DFT (r2SCAN) run on monoclinic Ru₅Rh₇ (space group P2/m), neutral He interstitial, supercell size: 24 atoms finished: largest atomic shift in the host crystal = 0.183 Å